With r2SCAN, we obtain for P6_3mc ZnO with a substitutional Sn_Zn concentration of 5.9×10²⁰ cm⁻³ (1.39% of Zn sites) (periodic array of neutral dopants, at the undoped r2SCAN lattice, no spin-orbit coupling) (remark: not checked against measurements; its carriers just fill a band of the ordered array, and might be free in a random alloy) a dopant-induced shift of the lowest CBM sublevel of -0.248 eV, a spectral weight of the lowest level formed by splitting of the conduction band edge E_c of 85 %, a ΔE_C on doping, 2nd-lowest sublevel of the split edge of 0.935 eV and an unfolded spectral weight of the second-lowest component of the split conduction band minimum of 14 %. With HSE06 on r²SCAN geometries, we obtain for hexagonal SiC (4H, P6₃mc) with 1.3×10²¹ Sn atoms/cm³ occupying 2.78% of the Si positions (periodic array of neutral dopants, site beside 4 C (hexagonal), at the undoped r2SCAN lattice, site symmetry 3m, no spin-orbit coupling) (remark: not checked against measurements; another form is close in energy, and other methods may prefer it) a dopant-induced shift of the lowest CBM sublevel of 0.001 eV, a spectral weight of the lowest level formed by splitting of the conduction band edge E_c of 90 %, a ΔE_C on doping, 2nd-lowest sublevel of the split edge of 0.167 eV and an unfolded spectral weight of the second-lowest component of the split conduction band minimum of 8 %.